First-principles data

Crystal & Space group & System & Method & Remark & Result \\
\hline
rock-salt ScN & Fm$\bar{3}$m & (0 0 1) surface plane, t$_{film}$ = 9.0 Å & DFT-PBE & - & electron affinity χ 3.44 eV \\
CdAl2 & Immm & - & MACE-MPA-0 (machine-learned potential) & doubtful: it relaxed to a cell whose proportions differ from the given one's by over 8% & V/N 19.2 Å3/atom \\
BSb & F-43m & - & DFT-PBE & - & V/N 18.3 Å3/atom \\
KNaH2S2 & Pm & - & DFT-r2SCAN & - & V/N 20.5 Å3/atom \\
tetragonal hafnium germanide (Hf$_{3}$Ge$_{2}$) & P4/mbm & (1 0 0) surface plane, t$_{film}$ = 14.2 Å & DFT-PBEsol & - & average nearest-neighbor distance ⟨d$_{NN}$⟩ 2.681 Å; vertical distance between the film's topmost and bottommost nuclei 12.74 Å; shortest interatomic contact 2.594 Å \\
rhombohedral ordered ZnSe$_{0.5}$Te$_{0.5}$ & R3m & (11$\bar{2}$0) surface plane, t$_{film}$ = 4.1 Å & DFT-r2SCAN & - & ionization energy 5.84 eV \\
tetragonal barium manganese molybdenum oxide (Ba$_{2}$MnMoO$_{6}$) & I4/mmm & point defect V$_{\mathrm{Ba}}^{0}$, 30 atoms/cell & DFT-PBE & - & net spin magnetisation per cell 13 Bohr magnetons \\
monoclinic barium sulfide (BaS$_{2}$) & C2/c & point defect V$_{\mathrm{S}}^{0}$, S-rich case, periodic cell with 24 atoms & AM05 & doubtful: it includes the strain energy of another functional's geometry & E$_{form}$ 1.13 eV \\
Sc2AlN3 & C2/m & - & DFT (LDA) & - & unit-cell parameter a 10.12 Å; lattice constant b 3.055 Å; unit cell dimension c 8.612 Å \\
Fe2CoNi & P4/mmm & (110) surface, 4.0 Å film & MEAM (force field) & - & E$_{surf}$ 1.95 J/m2 \\
MgCdCl4 & C2/m & sheet, 1 layer & PBEsol+D3(BJ) & doubtful: it includes the strain energy of another functional's geometry & formation energy from the elements -1.53 eV per atom \\
cubic intermetallic LiPdAgIn & F$\bar{4}$3m & - & MACE-MPA-0 (machine-learned potential) & - & bulk modulus K 77 GPa \\
rhombohedral strontium zirconium oxide (SrZrO$_{2}$) & R3m & (11$\bar{2}$0) surface plane, t$_{film}$ = 3.6 Å & DFT-PBEsol & - & work function 2.46 eV \\
monoclinic In$_{6}$TeSe$_{2}$S$_{3}$ & Cm & free-standing 2D crystal, N = 2 layers & MACE-MPA-0+D3(BJ) (machine-learned potential) & - & energy of cleavage 0.28 J/m2 \\
LiPd & - & (11-20) film, about 10 Å thick, with Cd for the outermost Li & DFT-PBEsol & - & density of electronic states g(E) within roughly 0.2 eV on either side of the Fermi level 0.373 states/eV per atom \\
monoclinic gallium aluminum arsenide (GaAl$_{5}$As$_{6}$) & C2/m & (1 0 0) surface plane, t$_{film}$ = 20.0 Å & SevenNet-0 (machine-learned potential) & - & E$_{surf}$ 0.22 J/m2 \\
hexagonal magnesium manganese aluminum arsenide (MgMn$_{6}$Al$_{3}$As$_{3}$) & P$\bar{6}$m2 & - & PET-OMat-S (machine-learned potential) & - & bulk modulus K 106 GPa \\
WVS3Se & P3m1 & Cl substituting for Se, 25% Cl & DFT-PBE & - & density of electronic states g(E) within roughly 0.4 eV on either side of the Fermi level 0.324 states/eV per atom \\
defect chalcopyrite Ga$_{2}$CdSe$_{4}$ & - & point defect V$_{\mathrm{Ga}}^{0}$ (site 1 of 2), 35 atoms/cell & PBEsol+D3 & - & calculated ε(lowest unoccupied) − ε(highest occupied) 0.236 eV \\
tetragonal potassium iron arsenide (KFe$_{2}$As$_{2}$) & I4/mmm & point defect V$_{\mathrm{Fe}}^{0}$, 25 atoms/cell & DFT-PBEsol & - & average outward breathing displacement of the defect's nearest neighbours -0.047 Å; maximum host-atom displacement 0.135 Å \\
beta-Sn$_{3}$N$_{4}$ & P6$_{3}$/m & (0001) surface plane, t$_{film}$ = 8.6 Å & PBE+D3(BJ) & - & electron affinity χ 5.64 eV \\
alpha-GeSe & Pnma & sheet, 3 layers & DFT (LDA) & doubtful & energy of cleavage 0.40 J/m2 \\
MgZn2-type Mg$_{2}$Ba & - & (10$\bar{1}$0) surface plane, t$_{film}$ = 16.8 Å & DFT (LDA) & - & density of electronic states g(E) within roughly 0.2 eV on either side of the Fermi level 0.887 states/eV per atom \\
tetragonal hafnium nitride (Hf$_{8}$N$_{5}$) & P$\bar{4}$m2 & point defect P$_{\mathrm{N}}$ (site 3 of 4), 1 in every 10 substituted & PET-MAD-S 1.6 (machine-learned potential) & - & ΔE$_{sub}$ 2.97 eV \\